MoNbS₄ [P6̄m2], neutral V(Nb), biaxially strained by -1.2% in the (0001) plane, cell of 24 atoms by PBEsol -> density of states N(E) averaged over approximately EF ± 0.4 eV 0.266 states/eV per atom
CuPt-type GaAs₀.₅Sb₀.₅ by RPBE -> density of states N(E) averaged over approximately EF ± 0.4 eV 0.040 states/eV per atom
Mo₂P₄TaW [Pmm2], with -0.8% equibiaxial strain parallel to (001) in the ordered crystal's frame by rev-vdW-DF2 -> density of states N(E) averaged over approximately EF ± 0.4 eV 0.378 states/eV per atom
Al₁₀Co₃PtRh [Pm], neutral Pt(Co) (next to 8 Al, 1 Co and 1 Rh), 30 atoms per supercell by PBE -> density of states N(E) averaged over approximately EF ± 0.4 eV 0.409 states/eV per atom
CaCu₂Pt₃ [Cmmm] by PBE -> density of states N(E) averaged over approximately EF ± 0.4 eV 0.614 states/eV per atom
Nb₂PdS₅Se, 2D form by PBE -> density of states N(E) averaged over approximately EF ± 0.4 eV 0.188 states/eV per atom, mixing enthalpy ΔH_mix with respect to PdNb₂S₆ and PdNb₂Se₆ in the same 2D structure 3.055 meV/atom
TaNb2Co8Ni [Pmm2], Mn substituting for Co (site 4 of 8), 12.5% Mn by r²SCAN -> density of states N(E) averaged over approximately EF ± 0.4 eV 0.582 states/eV per atom, spin polarization around the Fermi energy -72.75 %, highest spin moment of any atom 2.746 Bohr magnetons
Al₃Cu₂Ru [Pmma], Pb(Al) (next to 6 Al, 4 Cu and 4 Ru), 1 out of 12 by r²SCAN -> density of states N(E) averaged over approximately EF ± 0.4 eV 0.325 states/eV per atom
Li₇Sn₂ [Cmmm] by LAK -> density of states N(E) averaged over approximately EF ± 0.4 eV 0.148 states/eV per atom
CGeSi₂ [P3m1], Bi(Ge), 1 out of 9 by PBE -> density of states N(E) averaged over approximately EF ± 0.4 eV 0.274 states/eV per atom
InGaAl2Se6 [R3], neutral Ga-on-Al antisite (site 2 of 2), 40-atom cell by RPBE+D3 (remark: doubtful) -> density of states N(E) averaged over approximately EF ± 0.4 eV 0.024 states/eV per atom
antimony [Im3̄m] by revPBE (remark: doubtful) -> density of states N(E) averaged over approximately EF ± 0.4 eV 0.625 states/eV per atom
ordered Hf₀.₅Zr₀.₅NbO₄ [I4̄2m], neutral Hfᵢ, 24 atoms per supercell by PBE -> density of states N(E) averaged over approximately EF ± 0.4 eV 0.237 states/eV per atom
Ta2WTiSi4 [Pmm2], neutral Ta-on-Ti antisite, 32-atom cell by r²SCAN+rVV10 -> density of states N(E) averaged over approximately EF ± 0.4 eV 0.419 states/eV per atom
L21 Au₂InLu, Pb(In), 1 out of 8 by AM05 -> density of states N(E) averaged over approximately EF ± 0.4 eV 0.356 states/eV per atom
AgAlCu [P3m1], neutral V(Al), 27 atoms per supercell by PBEsol (remark: doubtful: the k-mesh, or the interpolation on it, may be too coarse) -> density of states N(E) averaged over approximately EF ± 0.4 eV 0.339 states/eV per atom
NiSiTi [P4/nmm] by TPSS -> density of states N(E) averaged over approximately EF ± 0.4 eV 0.633 states/eV per atom
PbSe₂Ta [P6̄m2] by MS2 (remark: doubtful) -> density of states N(E) averaged over approximately EF ± 0.4 eV 0.371 states/eV per atom
Y4Al2SnPbSi4 [P-1] by r²SCAN -> density of states N(E) averaged over approximately EF ± 0.4 eV 0.369 states/eV per atom
HfSi₈Ti₂V [Cm] by r²SCAN -> density of states N(E) averaged over approximately EF ± 0.4 eV 0.351 states/eV per atom, energy of mixing ΔE_mix (reference states: HfTiSi₄ and VTiSi₄, both in space group C2/m) 10.28 meV/atom
Se₄SnW [P6̄m2], Sb(Se) (next to 3 W), 25% Sb-doped by rev-vdW-DF2 (remark: doubtful: the average over energy may be far from the value at the Fermi level itself, and can even change the other way) -> density of states N(E) averaged over approximately EF ± 0.4 eV 0.381 states/eV per atom
Hf2Zr2CN3 [P-3m1], neutral Zr vacancy, 32-atom cell by SCAN -> density of states N(E) averaged over approximately EF ± 0.4 eV 0.234 states/eV per atom
ordered PtGe₀.₃₇₅Si₀.₆₂₅ [Pm], neutral V(Ge) (next to 2 Ge and 6 Pt), 32 atoms per supercell by MS2 -> density of states N(E) averaged over approximately EF ± 0.4 eV 0.249 states/eV per atom
CdPbTe₂ [R3̄m] by PBE -> density of states N(E) averaged over approximately EF ± 0.4 eV 0.147 states/eV per atom, isotropic shear modulus μ (Hill approximation) 18.83 GPa, Hill Young's modulus EH 49.40 GPa, C11 67.54 GPa, C12 31.13 GPa, C13 32.91 GPa